compound & system & method & magnetic moment from the spin density inside the As's atomic spheres at a simulation time of 138.56 fs [Bohr magnetons] & magnetic moment from the spin density inside the As's atomic spheres at a simulation time of 174.14 fs [Bohr magnetons] \\
\hline
(110) face of In0.5Ga0.5As with no adsorbed species & recoil ejection of As from the surface, outward kick perpendicular to the surface on the As atom (2 As-Ga plus 1 As-In surface bonds, 0.18 Å below the top atom), 1.46 nm² supercell at 0 K, one trajectory after 7.593 eV recoil & r²SCAN molecular dynamics & 1.18 & 1.24 \\